First-principles data

1. bare Cu(111) versus amorphous SiO2 with 4.1 OH per nm², initial uptake of Hf(NO3)4 after the inhibitor butanethiol (100 Pa; a layer with a one-molecule gap in each cell wherever it stays), precursor at 10 Pa: transition-state theory on optB88-vdW//r²SCAN+rVV10 (no better than guessing on published processes) (remark: r2SCAN+rVV10 missed its lab check on sticking probabilities; first steps on ideal surfaces, not a film's selectivity; one patch of a glass that a learned potential made; the limits are for a further step that takes 1 s or no time; the slab has a lower form; this approach missed its lab check on selectivity; uptake on Cu(111) is rough) lower limit of log10 of the uptake-rate ratio Cu(111)/SiO$_{2}$ at 150 °C -17.7, upper bound on log10 of the uptake-rate ratio, Cu(111) to SiO$_{2}$, at 150 °C -16.2